DFT results

At the r²SCAN level, cleavage through a sheet of interstitial H in the (10-10) plane of Si3N4 in P63/m (β-Si3N4-type structure, 4.53 H per nm² or 1 per primitive cell of the plane, neutral cell, cut between atomic planes 1.24 Å apart, with Si outermost on both sides) (remark: not checked against measurements; the guest affects this cut only indirectly) shows a peak traction (in rigid separation) of 56.4 GPa and a relative change in the peak traction (from the pure crystal's) of -0.1 %.